PBE run on rock-salt KF, (111)-plane biaxial strain: +1.2% finished: energy relative to the unstrained structure = 0.567 meV/atom, average in-plane stress (σ_xx + σ_yy)/2 (tensile > 0) = 0.582 GPa
GFN1-xTB (tight binding) run on InGa₃N₃Sb (space group P3m1, no. 156), (0001)-plane biaxial strain: -1% finished: energy relative to the unstrained structure = 1.759 meV/atom, average in-plane stress (σ_xx + σ_yy)/2 (tensile > 0) = -2.110 GPa
PBE run on GeBi2Se2Te2, sheet, -1% uniaxial strain in its plane, at right angles to a shortest lattice vector finished: energy relative to the unstrained structure = 0.522 meV/atom, uniaxial membrane stress (negative in compression) = -0.706 N/m
PBE run on cubic SrF2 (space group Fm-3m), +1% biaxial strain in the (110) plane, other dimensions held finished: energy relative to the unstrained structure = 1.547 meV/atom, average in-plane stress (σ_xx + σ_yy)/2 (tensile > 0) = 1.453 GPa
PBEsol run on ZrO2 (space group P42/nmc), +2% biaxial strain in the (110) plane, other dimensions held finished: energy relative to the unstrained structure = 10.95 meV/atom, average in-plane stress (σ_xx + σ_yy)/2 (tensile > 0) = 7.963 GPa
PET-MAD-S 1.6 (machine-learned potential) run on ordered Sn₀.₁₂₅Si₀.₈₇₅C (space group P3m1, no. 156), (0001)-plane biaxial strain: +1.2% finished: energy relative to the unstrained structure = 5.030 meV/atom, average in-plane stress (σ_xx + σ_yy)/2 (tensile > 0) = 5.961 GPa
TPSS run on ordered In₀.₇₅Al₀.₂₅N (space group Cm, no. 8), +1.5% biaxial strain in (001), no Poisson relaxation finished: energy relative to the unstrained structure = 5.581 meV/atom, average in-plane stress (σ_xx + σ_yy)/2 (tensile > 0) = 4.534 GPa
Stillinger-Weber (force field) run on wurtzite ZnS (space group P63mc), -1% biaxial strain in the (10-10) plane finished: energy relative to the unstrained structure = 1.284 meV/atom, average in-plane stress (σ_xx + σ_yy)/2 (tensile > 0) = -1.101 GPa